Calculated properties

* gas-phase reaction TeBr2 + H2O → TeBr(OH) + HBr: ωB97M(2)//PBE0-D3(BJ) (remark: not checked against measurements) enthalpy change of the reaction at 298 K 66.8 kJ/mol
* cubic Y2O3 [Ia-3], Al on Y's site, on the 8a site with 6 O neighbours at a mean 2.28 Å: HSE (remark: a charge may not be stable; the carriers may be the host's own; the host's gap may be too narrow) (4+/3+) CTL above the VBM 0.33 eV, (4+/3+) CTL below the CBM 5.32 eV, (3+/2+) CTL above the VBM 0.36 eV, (3+/2+) CTL below the CBM 5.30 eV
* beta-Si3N4, C_Si-H_i pair, charge -1, Cs symmetry, atom: the defect's H, with 1 C as neighbours: r²SCAN (remark: the defect has a further local mode, which wasn't calculated) on-site force constant along the stiffest axis (all other atoms fixed) 31.4 eV/Å², intermediate principal value of the onsite force-constant tensor Φii (all other atoms clamped) 7.17 eV/Å², smallest eigenvalue of the on-site force-constant matrix with all other atoms held fixed 6.76 eV/Å², decrease in harmonic zero-point energy on replacing hydrogen with deuterium 100 meV
* gas-phase dissociation AlH2(vinyl)⁻ → AlH2⁻ + C2H3: ωB97M-V//ωB97X-D3(BJ) (remark: not checked against measurements) E_diss at 0 K 3.06 eV